DFT results

* amorphous InGaZnO4 of low density (5.24 g/cm³), O atom (neighbours Zn at 1.96 Å (which has 4 O), In at 2.09 Å (4 O), In at 2.15 Å (5 O), Zn at 2.26 Å (4 O); 3.34 Å from the defect) at an O vacancy holding two H (charge 0; as two H on metals; the missing O was bonded to 1 In, 1 Ga and 1 Zn; nearest metals Ga at 1.7 Å, Zn at 2.0 Å, In at 2.6 Å, Zn at 3.0 Å and In at 3.6 Å): LAK on r2SCAN geometries (remark: such values missed their lab check; a learned potential made the glass; includes a lasting rearrangement of the glass) quadrupole coupling C_Q of ¹⁷O 3.99 MHz, field-gradient asymmetry η 0.09
* amorphous oxide with a metal composition of In:Ga:Zn = 1:4:1, O atom (bonded to 2 Ga at 1.83 to 1.88 Å), defect-free, melt-quenched sample 7: r2SCAN (remark: such values missed their lab check; a learned potential made the glass) quadrupole coupling C_Q of ¹⁷O 6.34 MHz, field-gradient asymmetry η 0.67
* In-Zn-O in the amorphous phase (In:Zn at. ratio 1:1), O atom (bonded to 3 In; 3.49 Å from the defect) at an O vacancy holding one H (charge +1; as H on metal; the missing O was bonded to 3 In and 1 Zn; nearest metals Zn at 1.8 Å, In at 2.2 Å, In at 2.3 Å, In at 2.8 Å and In at 2.9 Å): LAK on r2SCAN geometries (remark: such values missed their lab check; a learned potential made the glass) quadrupole coupling C_Q of ¹⁷O 5.26 MHz
* Ga-Zn-O in the amorphous phase (Ga:Zn at. ratio 1:5), O atom (bonded to 4 Zn at 1.94 to 2.03 Å), defect-free, melt-quenched sample 3: HSE06 on r2SCAN geometries (remark: such values missed their lab check; a learned potential made the glass) quadrupole coupling C_Q of ¹⁷O 2.09 MHz
* amorphous oxide with a metal composition of In:Ga:Zn = 3:1:1, O atom (bonded to 1 In, 1 Ga and 2 Zn; 2.59 Å from the defect) at interstitial H (charge +1; as a hydroxyl; nearest metals Zn at 2.2 Å, In at 2.4 Å, In at 2.6 Å, Ga at 2.6 Å and In at 2.9 Å): LAK on r2SCAN geometries (remark: such values missed their lab check; a learned potential made the glass) quadrupole coupling C_Q of ¹⁷O -1.66 MHz
* In-Zn-O in the amorphous phase (In:Zn at. ratio 5:1), O atom (of a hydroxyl; neighbours In at 2.16 Å (which has 6 O), In at 2.25 Å (5 O); H at 0.981 Å; 0.98 Å from the defect) at interstitial H (charge +1; as a hydroxyl; nearest metals In at 2.6 Å, In at 2.6 Å, In at 2.6 Å, In at 2.8 Å and In at 3.4 Å): LAK on r2SCAN geometries (remark: such values missed their lab check; a learned potential made the glass) quadrupole coupling C_Q of ¹⁷O -5.62 MHz, field-gradient asymmetry η 0.64
* amorphous oxide with a metal composition of In:Ga:Zn = 1:2:1, O atom (bonded to 1 In and 2 Ga at 1.83 to 2.17 Å) (the higher in coupling of 2 such), defect-free, melt-quenched sample 5: r2SCAN (remark: such values missed their lab check; a learned potential made the glass) quadrupole coupling C_Q of ¹⁷O 5.55 MHz, field-gradient asymmetry η 0.54
* In-Ga-O in the amorphous phase (In:Ga at. ratio 1:5), O atom (neighbours Ga at 1.95 Å (which has 3 O), Ga at 2.00 Å (5 O), In at 2.10 Å (3 O), In at 2.58 Å (5 O); 2.59 Å from the defect) at an O vacancy holding one H (charge -1; as H on metal; the missing O was bonded to 1 In and 2 Ga; nearest metals In at 1.8 Å, Ga at 2.0 Å, Ga at 2.2 Å, Ga at 3.3 Å and Ga at 3.5 Å): HSE06 on r2SCAN geometries (remark: such values missed their lab check; a learned potential made the glass; metals trap two of the electrons, and in HSE06 such forms are almost never as stable as charge +1) quadrupole coupling C_Q of ¹⁷O 4.59 MHz, field-gradient asymmetry η 0.41
* amorphous In-Ga oxide (In:Ga = 1:1), O atom (bonded to 3 In at 2.07 to 2.19 Å), defect-free, quenched sample 5: r2SCAN (remark: such values missed their lab check; a learned potential made the glass) quadrupole coupling C_Q of ¹⁷O 5.71 MHz, field-gradient asymmetry η 0.52
* amorphous In-Ga-Zn oxide (In:Ga:Zn = 3:2:1), O atom (bonded to 2 In and 1 Ga; to 2 In, 1 Ga and 1 Zn without the defect; 2.58 Å from the defect) at an O vacancy holding one H (charge -1; as H on metal; the missing O was bonded to 1 In, 1 Ga and 1 Zn; nearest metals In at 1.9 Å, Ga at 2.0 Å, Zn at 2.4 Å, In at 2.5 Å and Ga at 3.0 Å): LAK on r2SCAN geometries (remark: such values missed their lab check; a learned potential made the glass; it may ionize in a larger cell; metals trap two of the electrons, and in HSE06 such forms are almost never as stable as charge +1; includes a lasting rearrangement of the glass) quadrupole coupling C_Q of ¹⁷O 2.00 MHz
* In-Ga-O in the amorphous phase (In:Ga at. ratio 1:2), O atom (bonded to 1 In and 2 Ga; to 2 In and 2 Ga without the defect; 1.89 Å from the defect) at interstitial H (charge -1; as a hydroxyl; nearest metals Ga at 2.3 Å, Ga at 2.4 Å, Ga at 2.6 Å, Ga at 3.0 Å and In at 3.3 Å): HSE06 on r2SCAN geometries (remark: such values missed their lab check; a learned potential made the glass; metals trap two of the electrons, and in HSE06 such forms are almost never as stable as charge +1) quadrupole coupling C_Q of ¹⁷O 5.51 MHz
* amorphous Ga-Zn oxide (Ga:Zn = 5:1), O atom (bonded to 3 Ga; 3.66 Å from the defect) at interstitial H (charge -1; as a hydroxyl; nearest metals Ga at 2.3 Å, Ga at 2.6 Å, Ga at 2.7 Å, Zn at 3.0 Å and Ga at 3.2 Å): LAK on r2SCAN geometries (remark: such values missed their lab check; a learned potential made the glass; metals trap two of the electrons; includes a lasting rearrangement of the glass) quadrupole coupling C_Q of ¹⁷O 5.02 MHz
* In-Ga-O in the amorphous phase (In:Ga at. ratio 2:1), O atom (bonded to 3 In; 3.07 Å from the defect) at interstitial H (charge +1; as a hydroxyl; nearest metals In at 2.5 Å, In at 2.5 Å, In at 2.6 Å, In at 2.9 Å and Ga at 3.0 Å): LAK on r2SCAN geometries (remark: such values missed their lab check; a learned potential made the glass) quadrupole coupling C_Q of ¹⁷O 2.56 MHz
* amorphous oxide with a metal composition of In:Ga:Zn = 2:3:1, O atom (bonded to 1 In and 2 Ga; 2.36 Å from the defect) at an O vacancy with one H 2.6 Å away (charge -1; as H on metal; the missing O was bonded to 3 In; the metals nearest to the vacant site are In at 1.5 Å, In at 2.0 Å, In at 2.3 Å, Ga at 3.1 Å and Zn at 3.2 Å): HSE06 on r2SCAN geometries (remark: such values missed their lab check; a learned potential made the glass; metals trap two of the electrons, and in HSE06 such forms are almost never as stable as charge +1) quadrupole coupling C_Q of ¹⁷O 5.16 MHz
* In-Zn-O in the amorphous phase (In:Zn at. ratio 1:3), O atom (bonded to 4 Zn at 1.90 to 2.05 Å), defect-free, melt-quenched sample 7: r2SCAN (remark: such values missed their lab check; a learned potential made the glass) quadrupole coupling C_Q of ¹⁷O 1.61 MHz, field-gradient asymmetry η 0.85
* amorphous oxide with a metal composition of In:Ga:Zn = 5:1:3, O atom (bonded to 2 In and 1 Zn at 1.95 to 2.12 Å), defect-free, melt-quenched sample 6: HSE06 on r2SCAN geometries (remark: such values missed their lab check; a learned potential made the glass) quadrupole coupling C_Q of ¹⁷O 4.78 MHz
* In-Zn-O in the amorphous phase (In:Zn at. ratio 1:2), O atom (bonded to 4 Zn; 3.21 Å from the defect) at an O vacancy (charge 0; the missing O was bonded to 4 Zn; nearest metals Zn at 1.6 Å, Zn at 1.7 Å, Zn at 1.8 Å, Zn at 2.4 Å and Zn at 3.4 Å): LAK on r2SCAN geometries (remark: such values missed their lab check; a learned potential made the glass) quadrupole coupling C_Q of ¹⁷O 2.38 MHz
* amorphous oxide with a metal composition of In:Ga:Zn = 2:1:2, O atom (bonded to 2 In and 1 Zn at 2.01 to 2.06 Å), defect-free, melt-quenched sample 6: HSE06 on r2SCAN geometries (remark: such values missed their lab check; a learned potential made the glass) quadrupole coupling C_Q of ¹⁷O 3.88 MHz
* Ga-Zn-O in the amorphous phase (Ga:Zn at. ratio 2:1), O atom (bonded to 2 Ga and 1 Zn; 3.44 Å from the defect) at an O vacancy (charge +2; the missing O was bonded to 2 Ga and 1 Zn; nearest metals Zn at 2.4 Å, Ga at 2.5 Å, Ga at 2.8 Å, Ga at 2.9 Å and Zn at 3.3 Å): r2SCAN (remark: such values missed their lab check; a learned potential made the glass) quadrupole coupling C_Q of ¹⁷O -3.94 MHz, field-gradient asymmetry η 0.66
* amorphous oxide with a metal composition of In:Ga:Zn = 2:1:3, O atom (bonded to 3 In and 1 Zn at 2.02 to 2.24 Å), defect-free, melt-quenched sample 4: r2SCAN (remark: such values missed their lab check; a learned potential made the glass) quadrupole coupling C_Q of ¹⁷O 2.18 MHz, field-gradient asymmetry η 0.64
* amorphous In-Ga-Zn oxide (In:Ga:Zn = 1:3:2), O atom (bonded to 1 Ga and 3 Zn; 2.56 Å from the defect) at interstitial H (charge -1; as a hydroxyl; nearest metals Zn at 2.4 Å, Zn at 2.4 Å, Zn at 2.4 Å, Ga at 2.6 Å and In at 2.7 Å): LAK on r2SCAN geometries (remark: such values missed their lab check; a learned potential made the glass; metals trap two of the electrons, and in HSE06 such forms are almost never as stable as charge +1; includes a lasting rearrangement of the glass) quadrupole coupling C_Q of ¹⁷O -3.14 MHz
* amorphous Ga-Zn oxide (Ga:Zn = 1:2), O atom (bonded to 2 Ga and 1 Zn at 1.81 to 1.89 Å), defect-free, quenched sample 7: r2SCAN (remark: such values missed their lab check; a learned potential made the glass) quadrupole coupling C_Q of ¹⁷O 5.07 MHz, field-gradient asymmetry η 0.55
* amorphous Ga-Zn oxide (Ga:Zn = 1:1), O atom (bonded to 2 Ga and 1 Zn; to 3 Ga without the defect; 2.01 Å from the defect) at an O vacancy (charge +2; the missing O was bonded to 1 Ga and 3 Zn; nearest metals Ga at 2.1 Å, Zn at 2.7 Å, Zn at 2.8 Å, Zn at 2.9 Å and Ga at 3.2 Å): r2SCAN (remark: such values missed their lab check; a learned potential made the glass; includes a lasting rearrangement of the glass) quadrupole coupling C_Q of ¹⁷O 5.84 MHz, field-gradient asymmetry η 0.26
* amorphous In-Ga oxide (In:Ga = 3:1), O atom (bonded to 2 In and 2 Ga; to 1 In and 2 Ga without the defect; 3.89 Å from the defect) at interstitial H (charge +1; as a hydroxyl; nearest metals Ga at 2.5 Å, In at 2.5 Å, Ga at 2.7 Å, In at 2.7 Å and Ga at 3.0 Å): HSE06 on r2SCAN geometries (remark: such values missed their lab check; a learned potential made the glass; includes a lasting rearrangement of the glass) quadrupole coupling C_Q of ¹⁷O -2.01 MHz